Calculated properties

We ran HSE06 on Ca3PbS4 in P4/mmm, no. 123 and found that its volume is 24.1 Å³/atom. We ran r2SCAN+D3(BJ) on Al3ScO6 in R-3 and found that its volume is 9.6 Å³/atom. We ran PET-OMat-S (machine-learned potential) on Al8Cu3Ni in Pm-3m, no. 221 and found that its volume is 15.8 Å³/atom. When Na3Ag2AuF6 in C2/m is calculated with SevenNet-0 (machine-learned potential), the volume is 16.4 Å³/atom. We ran PET-OMAD-S (machine-learned potential) on ordered Ta0.5Nb0.5Co2Al3 in I4/mmm, no. 139 (-0.5% biaxial strain in the (100) plane) and found that its volume is 12.8 Å³/atom. We ran HSE06 on ordered Si0.5Sn0.5 in P6_3mc, no. 186 and found that its volume is 27.1 Å³/atom. We ran PBE0 on ordered In0.75Ga0.25P0.75Sb0.25 in R3m, no. 160 (-3% uniaxial strain along [1-100]) and found that its volume is 26.0 Å³/atom. We ran SevenNet-0 (machine-learned potential) on SrPd2Pt2Ag in Imm2 and found that its volume is 19.0 Å³/atom.